First-principles data

crystal; symmetry; functional; stiffness matrix element C33 [GPa]; stiffness matrix element C44 [GPa]; Poisson's ratio νH in the Hill approximation; speed of sound (longitudinal, polycrystalline) [km s⁻¹]; vt (polycrystal) [km s⁻¹]; θD from elastic constants [K]
Zr2Ge; I4/mcm; HISS+SOC; 272.1; 119.6; 0.194; 6.230; 3.839; 465.9
PbSi7; R3; GGA-PBEsol; 139.1; 51.73; 0.222; 5.661; 3.385; 413.2